a-InGaZnO4 (cooling rate 3 K/ps), O atom (bonded to 2 In and 1 Ga; 3.08 Å from the defect) at interstitial H (charge +1; as a hydroxyl; nearest metals Ga at 2.3 Å, Ga at 2.4 Å, In at 2.6 Å, Ga at 3.0 Å and Ga at 3.0 Å) by r²SCAN (remark: such values missed their lab check; a learned potential made the glass) -> ¹⁷O QCC (C_Q) 6.00 MHz, quadrupole asymmetry parameter η 0.19